Calculated properties

Q: What does r2SCAN+D3(BJ)-ATM+SOC give for Mg3Au4Al [P4/mmm]?
A: The mean density of states in a window of roughly ±0.2 eV centred on E_F is 0.269 states/eV per atom.